Calculated properties

- tetragonal Zr3GeO8 in I-42m, #121: r2SCAN lattice thermal conductivity in its best direction at 600 K by the Boltzmann equation in r2SCAN 2.79 W/(m K)
- orthorhombic strontium scandate in Cmcm, #63: r2SCAN lattice thermal conductivity in its best direction at 600 K by the Boltzmann equation in r2SCAN 5.46 W/(m K)
- La2SiO5 in P21/c: r2SCAN lattice thermal conductivity in its best direction at 600 K by the Boltzmann equation in r2SCAN 2.14 W/(m K)
- rhombohedral calcium hafnate in R3c, #161: r2SCAN lattice thermal conductivity in its best direction at 600 K by the Boltzmann equation in r2SCAN 4.16 W/(m K)
- chalcopyrite cadmium silicon arsenide, temperature: 600: r²SCAN+rVV10 lattice thermal conductivity in its best direction at 600 K by the Boltzmann equation in r2SCAN 3.39 W/(m K), mean lattice thermal conductivity with one isotope of each element at 600 K by the Boltzmann equation in r2SCAN 3.27 W/(m K), share of the heat-carrying phonons' scattering that is by four-phonon collisions at 600 K by the Boltzmann equation in r2SCAN 24.8 %, free path beyond which half of the heat is carried at 600 K by the Boltzmann equation in r2SCAN 85.7 nm, lattice thermal conductivity along a at 600 K by the Boltzmann equation in r2SCAN 3.39 W/(m K), lattice thermal conductivity along b at 600 K by the Boltzmann equation in r2SCAN 3.39 W/(m K)